Calculated properties

With DFT (PBEsol), we obtain for O-deficient, Nd-doped monoclinic ZrO$_{2}$ (P21/c), 6.25% of cation sites holding Nd and 1.56% of O sites empty for charge neutrality (clamped to the polar phase's (111) plane at +2% biaxial strain, in its own lowest orientation, one quasi-random Zr30Nd2O63 cell) (remark: not checked against measurements) a shortest edge of the pseudocubic cell of 4.994 Å, a middle edge of the pseudocubic cell of 5.148 Å and a longest edge of the pseudocubic cell of 5.351 Å.

Calculations on Be:Hf$_{0.5}$Zr$_{0.5}$O$_{2}$ in the antipolar Pbca phase, 3.12 cation% Be, with compensating V_O on 1.56% of O sites (clamped to the polar phase's (111) plane at +2% biaxial strain, in its own lowest orientation, one quasi-random Zr16Hf15BeO63 cell) with DFT (r2SCAN) (remark: not checked against measurements) yield a shortest edge of the pseudocubic cell of 5.081 Å, a middle edge of the pseudocubic cell of 5.131 Å and a longest edge of the pseudocubic cell of 5.309 Å.

With r2SCAN+rVV10, we obtain for polar Pca2₁ Hf$_{0.5}$Zr$_{0.5}$O$_{2}$ containing Sr on 3.12% of cation sites together with compensating O-site vacancies on 1.56% of O sites (clamped to the polar phase's (001) plane at -2% biaxial strain, in its own lowest orientation, one quasi-random Zr16Hf15SrO63 cell) (remark: not checked against measurements) a shortest edge of the pseudocubic cell of 4.945 Å, a middle edge of the pseudocubic cell of 5.156 Å and a longest edge of the pseudocubic cell of 5.282 Å.

With DFT-LDA, we obtain for HfO$_{2}$ (polar orthorhombic, No. 29) doped with Y and Ta on 6.25% and 6.25% of the cation sites respectively (clamped to the polar phase's (001) plane at +2% biaxial strain, in its own lowest orientation, one quasi-random Hf28Y2Ta2O64 cell) (remark: not checked against measurements) a shortest edge of the pseudocubic cell of 4.923 Å, a middle edge of the pseudocubic cell of 5.089 Å and a longest edge of the pseudocubic cell of 5.292 Å.